DFT results

Calculations on Re at the (11$\bar{2}$1)[1$\bar{1}$00] symmetric tilt grain boundary of hcp Ru (1 solute atom per 0.84 nm²) with DFT (PBEsol) (remark: the same calculation in r2SCAN missed its lab check) yield a segregation energy from a substitutional site in bulk Ru (negative if bound) (most stable site) of -0.04 eV.